crystal, symmetry, method, ρ [g/cm3], ΔE vs. competing phases [meV atom⁻¹], E_coh [eV atom⁻¹]
Na4Si3B3O12Cl, P-43n, r2SCAN+rVV10, 2.54, 25, 5.88